Compound & Symmetry & Functional & Result \\
\hline
Ag$_3$Sr$_2$Zn$_2$ & C2/m, No. 12 & r2SCAN & single-crystal elastic constant C46 3.9 GPa \\
BaSr$_3$Zn & Pm$\bar{3}$m, No. 221 & r2SCAN & wavelength of the dip in reflectivity 430 nm; R at the reflectance dip 45 % \\